We ran DD-PBE0 on HSE06 geometries on Sc on Hf's site in HfSiO4 (I41/amd) (charge 0, spin 1/2, about C1 symmetry, nucleus: Hf with 8 O at 2.07 to 2.30 Å, 2.16 Å from the atom with the most spin) (remark: a lower, rearranged state exists) and found that its net spin on the atom (in its Voronoi cell) is -0.012 electrons.
When one impact of a neutral 25 eV Ne atom on Cu(111) without adsorbates (incidence along the surface normal, lateral distance 0.71 Å to one Cu at the top and 1.90 Å to another Cu at the top, slab temperature 0 K) is calculated with r²SCAN molecular dynamics (remark: the pseudopotentials make the closest collision's repulsion too low; one trajectory, not a mean), the kinetic energy of the reflected Ne is 9.41 eV, the share of its energy that the reflected Ne keeps is 37.6 %, the exit angle of the reflected Ne (from the normal) is 34 degrees and the scattering angle of the reflected Ne (from its incident direction) is 146 degrees.
When H_i-Mg_Zr in monoclinic zirconia (charge 0, spin 1/2, about C1 symmetry, nucleus: Mg with 6 O at 2.05 to 2.35 Å and 1 H at 2.12 Å, part of the defect, 2.56 Å from the atom with the most spin) is calculated with HSE06 (remark: this charge is never the stable one; the isotropic part lacks core polarization), the principal ²⁵Mg hyperfine value (smallest in size) is 1.46 MHz, the principal ²⁵Mg hyperfine value (middle in size) is 2.21 MHz and the principal ²⁵Mg hyperfine value (largest in size) is 2.22 MHz.
When the dissociation of adsorbed CH3OH into adsorbed CH3O and H on Ru(10-15) with 1.8 preadsorbed ethylbenzene molecules per nm² (1.69 nm² cell, PhEt: ethylbenzene) is calculated with optB88-vdW//rev-vdW-DF2 (remark: the same calculation in rev-vdW-DF2 missed its lab check on clean surfaces' barriers; any barrier to entering the layer is left out), the energy of the transition state relative to the gas-phase reactant is -0.32 eV.
We ran rev-vdW-DF2 on O3(ads) on Ir(111) with an initial EtCp coverage of 1.2 per nm² (periodic surface cell of 1.61 square nanometres) (remark: an adsorbed state may be short-lived; it may split as it lands) and found that its net Bader charge on the adsorbate is -0.91 e, its work function change on adsorption is 0.21 eV and its highest harmonic wavenumber of the adsorbate is 741 cm-1.
We ran r²SCAN molecular dynamics on the recoil ejection of Ga from the surface of reconstructed adsorbate-free β-Ga2O3(010) (Ga bound to the surface by 4 Ga-O bonds and 0.29 Å lower than the top atom of the slab, kicked 50° off the outward normal along a random unobstructed azimuth, 1.37 nm² lateral cell, 0 K) (remark: not checked against measurements; it probably has to squeeze past another atom; a weaker kick sends it skimming sideways, and might free it in the end) and found that its threshold recoil energy is 20.3 eV and its ratio of the threshold recoil energy to the frozen-atom removal energy is 1.81.
When an In atom (bonded to 5 O; 3.93 Å from the defect) at interstitial H (charge -1; as H on metal; nearest metals Ga at 1.6 Å, In at 1.9 Å, Ga at 2.9 Å, Ga at 3.3 Å and In at 3.6 Å) in amorphous In-Ga mixed oxide with a molar In-to-Ga ratio of 1:2 is calculated with LAK on r²SCAN geometries (remark: such values missed their lab check, which had only other elements; a learned potential made the glass; usually not the lowest form at this charge), the quadrupole coupling C_Q of ¹¹⁵In is -223 MHz.
We ran DD-r²SCAN on V_Sn-Sb_Sn in rutile tin dioxide (P42/mnm) (lowest-energy structure taken separately for each charge) (remark: not checked against measurements) and found that its lowest principal value of the elastic dipole (positive if it expands the crystal) (charge -3, Fermi level at the valence band top) is 5.2 eV, its middle principal value of the elastic dipole (positive if it expands the crystal) (charge -3, Fermi level at the valence band top) is 7.9 eV and its highest principal value of the elastic dipole (positive if it expands the crystal) (charge -3, Fermi level at the valence band top) is 9.3 eV.
We ran PBEsol at r²SCAN's lattice on the point defect Al_Y in C-type yttrium oxide (defect charge +2, C2 point symmetry) and found that its mean distance from Al to 4 O neighbours (for the defect's Al) is 1.859 Å.
When Cr on La's site in hexagonal La2O3 (P-3m1) (charge 0, spin 3/2, about Cs symmetry, nucleus: La with 7 O at 2.36 to 2.80 Å, 3.97 Å from the atom with the most spin, mean of 2 alike) is calculated with HSE06 (remark: hardly checked against measurements for such a metal; the isotropic part lacks core polarization), the isotropic ¹³⁹La hyperfine coupling a is 4.73 MHz and the axial ¹³⁹La hyperfine coupling b (A∥ = a + 2b) is 0.46 MHz.
We ran RPBE//rev-vdW-DF2 on SiH3I* on Si-terminated Mo5Si3(110) (remark: the same calculation in rev-vdW-DF2 missed its lab check; some starts fell apart, so it may be short-lived) and found that its adsorption energy (negative if bound) is -0.55 eV and its formation energy (against SiH4(g), HI(g) and H2(g)) is -1.16 eV.
When the point defect K_Ba in tetragonal barium titanate (P4mm) is calculated with r²SCAN with HSE06 band edges (remark: the perfect host is probably unstable at 0 K; a further charge may be stable; this method missed its lab check), the highest stable charge is 1 e and the lowest stable charge is -1 e.
We ran r²SCAN+rVV10 on polar orthorhombic (Pca21) Hf0.5Zr0.5O2 with Mg on 6.25% of the cation sites and Nb on 12.5% of the cation sites (stress-free, one quasi-random Hf13Zr13Nb4Mg2O64 cell) and found that its effective coordination number of Nb is 6.4, its mean bond length of Nb is 2.038 Å, its effective coordination number of Hf is 6.7, its mean bond length of Hf is 2.127 Å, its effective coordination number of Zr is 6.6 and its mean bond length of Zr is 2.137 Å.
When an O atom (bonded to 4 Ga at 1.97 to 2.14 Å; 0.2 Å from the defect's centre; 1.6 Å into the GaN from the interface at the Ga face (0001) of GaN) at an N vacancy (charge +3; 1.5 Å into the GaN from the interface at the Ga face (0001) of GaN) in a stack of Al2O3/GaN(0001) is calculated with HSE06 ΔSCF (remark: atoms' shifts narrowly missed their lab check; one small model of the interface; the glass has partly ordered; includes a wider rearrangement of the stack; atoms move off their sites; includes this model's interface dipole), the core-level O 1s binding-energy shift (relative to the mean line inside the amorphous Al2O3 without the defect) is 1.07 eV.
We ran G0W0@ωB97X-D3(BJ)//ωB97X-D3(BJ) on gaseous HfCl2(NMe2)2 (name: dichlorobis(dimethylamido)hafnium) (remark: not checked against measurements) and found that its binding energy of occupied level 1 (counted from the highest, with levels of like energy grouped) is 8.9 eV, its binding energy of occupied level 2 (counted from the highest, with levels of like energy grouped) is 9.1 eV, its binding energy of occupied level 3 (counted from the highest, with levels of like energy grouped) is 11.3 eV, its binding energy of occupied level 4 (counted from the highest, with levels of like energy grouped) is 11.3 eV, its binding energy of occupied level 5 (counted from the highest, with levels of like energy grouped) is 11.6 eV and its binding energy of occupied level 6 (counted from the highest, with levels of like energy grouped) is 11.6 eV.
When an O vacancy holding one H in amorphous In-Mg oxide (In:Mg = 5:1) is calculated with r²SCAN (remark: a learned potential made the glass; not checked against measurements; the RPA puts such levels lower in energy; only 6 of 12 sites gave a value; leaves out sites that trap nothing; some of its traps are shallow in r2SCAN, and may ionise in a larger cell), the standard deviation over sites of the transition level (+1/-1) is 0.35 eV and the standard deviation over sites of the transition level (+1/-1, after any downhill hop at each charge) is 0.37 eV.